Computed values

Crystal & Case & Method & Remark & Activation energy of the vacancy hop relative to W's own (barrier difference less binding) [eV] \\
\hline
Pd substituting for W in amorphous Ni$_{55}$W$_{45}$ & mean over sites & RPBE on r2SCAN geometries & the same calculation in r2SCAN missed its lab check; a learned potential made the glass; only 1 site gave a value; sites were chosen for an easy hop of the host's atom & -0.71 \\